First-principles data

LAK on r²SCAN geometries gives an O atom (bonded to 1 In and 2 Ga; to 2 In and 2 Ga without the defect; 2.19 Å from the defect) at an O vacancy (charge +2; the missing O was bonded to 2 Ga and 1 Zn; nearest metals Ga at 2.0 Å, Ga at 2.3 Å, Ga at 2.6 Å, Zn at 2.7 Å and In at 3.4 Å) in amorphous multicomponent oxide with In, Ga and Zn cations in a mole ratio of 1:4:1 (remark: such values missed their lab check; a learned potential made the glass; includes a lasting rearrangement of the glass) a ¹⁷O quadrupole coupling constant (C_Q) of 5.46 MHz.

HSE06 on r²SCAN geometries predicts that an O atom (bonded to 1 In and 2 Ga; 3.02 Å from the defect) at interstitial H (charge +1; as a hydroxyl; nearest metals Ga at 2.5 Å, In at 2.6 Å, In at 2.8 Å, In at 3.1 Å and In at 3.3 Å) in amorphous multicomponent oxide with In, Ga and Zn cations in a mole ratio of 3:2:1 (remark: such values missed their lab check; a learned potential made the glass) has a ¹⁷O quadrupole coupling constant (C_Q) of 5.35 MHz.